Computed values

| Compound | Symmetry | Functional | Computed VBM–CBM gap [eV] |
|---|---|---|---|
| potassium gold phosphide K2AuP | #63 | r2SCAN+rVV10 | 1.13 |